First-principles data

When gaseous CdCl (name: cadmium monochloride) is calculated with binary-encounter-Bethe (BEB) theory on G0W0 levels//ωB97X-D3(BJ) (remark: not checked against measurements), the electron-impact ionization rate coefficient (Maxwellian electrons, kT = 2 eV) is 3.9e-16 m³/s, the electron-impact ionization rate coefficient (Maxwellian electrons, kT = 3 eV) is 2.7e-15 m³/s, the electron-impact ionization rate coefficient (Maxwellian electrons, kT = 5 eV) is 1.5e-14 m³/s and the electron-impact ionization rate coefficient (Maxwellian electrons, kT = 10 eV) is 6.8e-14 m³/s.